Simulation summary

| Compound | Symmetry | System | Functional | Remark | Result |
|---|---|---|---|---|---|
| TiNb3S4Se4 | #156 | 1.5 GPa | HSE06+D3(BJ) | - | density of states within about 0.4 eV of the Fermi level 0.192 states/eV per atom; spin polarisation near the Fermi level -48.47 %; largest spin moment on one atom 0.556 μB |
| Pt8Ge | I4/mmm | - | r²SCAN | - | density 19.77 g/cm³; mean distance to the nearest neighbour 2.727 Å; lattice constant a 8.299 Å; lattice constant c 3.983 Å; mean distance from the Pt site to its 12 nearest neighbours 2.787 Å |
| Mn3CoNi4 | #123 | -3% (001) biaxial strain | GGA-PBEsol | - | volume 10.2 Å³ per atom |
| antiperovskite Sc3InN | - | under uniaxial strain of +0.5% in the [001] direction | mBEEF | - | density of states within about 0.2 eV of the Fermi level 0.498 states/eV per atom; energy relative to the unstrained cell 0.196 meV/atom; uniaxial stress, positive in tension 0.979 GPa |
| Hf2SnGeO8 | #119 | - | r²SCAN | - | lattice constant a 6.702 Å; lattice constant c 6.536 Å; density 7.650 g/cm³; mean distance to the nearest neighbour 1.884 Å; shortest distance from Ge to its first shell of neighbours 1.759 Å; longest distance from Ge to its first shell of neighbours 1.759 Å |
| YScMg6 | P4/mmm | - | PET-MAD-S 1.6 (machine-learned potential) | - | elastic constant C44 39.67 GPa; Poisson's ratio (Hill average) 0.310; longitudinal speed of sound in a polycrystal 5.215 km/s; transverse speed of sound in a polycrystal 2.735 km/s; elastic Debye temperature 314.1 K |
| InAl2NP2 | P3m1 | - | LDA | - | density of states within about 0.4 eV of the Fermi level 0.076 states/eV per atom |
| WNb | #166 | - | SCAN | doubtful: it includes the strain energy of another functional's geometry | energy relative to the Cmme structure 489.6 meV/atom |
| Cs2NaBi | #194 | - | GGA-PBEsol | - | volume 45.9 Å³ per atom |
| Hf2ZrSe4Te2 | C2/m | - | rev-vdW-DF2 | - | density of states within about 0.2 eV of the Fermi level 0.174 states/eV per atom |
| Ir3Co4Rh | #99 | - | r²SCAN | - | density of states within about 0.2 eV of the Fermi level 1.049 states/eV per atom; spin polarisation near the Fermi level -35.46 %; largest spin moment on one atom 2.034 μB |
| RhSn4 | P3121 | +2% biaxial strain in the (11-20) plane | r²SCAN | - | density of states within about 0.4 eV of the Fermi level 0.303 states/eV per atom; energy relative to the unstrained cell 8.096 meV/atom; mean in-plane stress, positive in tension 2.701 GPa |
| Rb2AgLaCl6 | #225 | +0.75% (110) biaxial strain | r²SCAN | - | volume 32.5 Å³ per atom |
| MoCo2Ti | #123 | 10 GPa | LDA | doubtful: it includes the strain energy of another functional's geometry | enthalpy relative to the I4/mmm structure 8.68 meV/atom |
| CdH12TeO9 | #146 | - | LDA | doubtful | hole mass (harmonic mean over directions) 4.811 m_e |
| YPd4Cu2Si | #166 | +1.5% (0001) biaxial strain | LDA | - | density of states within about 0.2 eV of the Fermi level 0.480 states/eV per atom |
| Mg3MoO6 | C2/m | - | PET-OMAD-S (machine-learned potential) | - | volume 10.6 Å³ per atom |
| Ni5SnAs2 | #71 | - | HSE12s | - | theoretical band gap 0.00 eV |
| HfPt3 | #221 | at the lattice parameters of CrPt3 | MACE-MPA-0 (machine-learned potential) | - | longitudinal speed of sound in a polycrystal 5.186 km/s; transverse speed of sound in a polycrystal 2.696 km/s; elastic Debye temperature 363.6 K |
| CrZn12 | #204 | - | PBEsol+DMFT | not the ground state | largest lasting moment of a d shell in the paramagnet 2.114 μB; largest instantaneous moment of a d shell 2.778 μB |
| HfIrSn | #62 | - | PET-OMat-S (machine-learned potential) | - | elastic Debye temperature 204.1 K |
| Ba3SnBr2 | #71 | - | PET-OMat-S (machine-learned potential) | - | lowest optical phonon at the zone centre (negative if imaginary) 43.42 cm⁻¹ |
| Mg3SnSi2O8 | C2/m | +2% biaxial strain in the (100) plane, other dimensions held | r²SCAN | - | mean electron effective mass 2.22 electron masses |
| YScTl2Se4 | #10 | - | WC | - | mean electron effective mass 0.76 electron masses |